Crystal	Space group	Theory	Remark	Alloy formation enthalpy from the R3 parent compounds Ge3NO4F3 and Ge3AsO4F3 [meV atom⁻¹]
Ge6AsNO8F6	No. 146	rev-vdW-DF2	doubtful: the cell and its end members may not have kept one structure	-4.664